DFT results

Ruthenium on a lattice site in α-Co was studied in RPBE (remark: this method missed its lab check), where its change in formation energy at a hydrostatic volume change of -1.5% equals 68 meV, its change in formation energy at a hydrostatic volume change of +1.5% equals -67 meV, its change in formation energy at -2% biaxial strain in the (001) plane equals 153 meV, its change in formation energy at +2% biaxial strain in the (001) plane equals -136 meV, its change in formation energy at -1% strain under uniaxial stress along [100] equals 21 meV and its change in formation energy at +1% strain under uniaxial stress along [100] equals -20 meV.

Within hybrid DFT (HSE06), boron at the magnesium position next to a magnesium vacancy in periclase (MgO) (most favourable atomic arrangement for each defect charge) (remark: the supercell may bias an open shell's anisotropy; not checked against measurements) is found to have a change in formation energy at a hydrostatic volume change of -1.5% (charge 0) of 16 meV, a change in formation energy at a hydrostatic volume change of +1.5% (charge 0) of -30 meV, a change in formation energy at -2% biaxial strain in the (001) plane in the most favourable orientation (charge 0) of -76 meV, a change in formation energy at -1% strain under uniaxial stress along [110] in the most favourable orientation (charge 0) of -46 meV and a change in formation energy at +1% strain under uniaxial stress along [110] in the most favourable orientation (charge 0) of -49 meV.

Cobalt at the silicon position in zinc-blende SiGe (atomically ordered alloy, global-minimum geometry for each charge state q) was studied in hybrid DFT (HSE06) (remark: not checked against measurements), where its change in formation energy at a hydrostatic volume change of -1.5% (charge -2, Fermi level at the valence band top) equals 19 meV, its change in formation energy at a hydrostatic volume change of +1.5% (charge -2, Fermi level at the valence band top) equals -22 meV, its change in formation energy at -2% biaxial strain in the (001) plane in the most favourable orientation (charge -2, Fermi level at the valence band top) equals -186 meV, its change in formation energy at +2% biaxial strain in the (001) plane in the most favourable orientation (charge -2, Fermi level at the valence band top) equals -402 meV, its change in formation energy at -1% strain under uniaxial stress along [110] in the most favourable orientation (charge -2, Fermi level at the valence band top) equals -136 meV and its change in formation energy at +1% strain under uniaxial stress along [110] in the most favourable orientation (charge -2, Fermi level at the valence band top) equals -94 meV.

Within hybrid DFT (HSE06), a hafnium vacancy in HfZrO4 [Pc] (atomically ordered alloy, global-minimum geometry for each charge state q) (remark: not checked against measurements) is found to have a change in formation energy at a hydrostatic volume change of -1.5% (charge -4, Fermi level at the valence band top) of 217 meV, a change in formation energy at a hydrostatic volume change of +1.5% (charge -4, Fermi level at the valence band top) of -220 meV, a change in formation energy at -2% biaxial strain in the (001) plane (charge -4, Fermi level at the valence band top) of 175 meV, a change in formation energy at +2% biaxial strain in the (001) plane (charge -4, Fermi level at the valence band top) of -323 meV, a change in formation energy at -1% strain under uniaxial stress along [100] (charge -4, Fermi level at the valence band top) of -42 meV and a change in formation energy at +1% strain under uniaxial stress along [100] (charge -4, Fermi level at the valence band top) of 24 meV.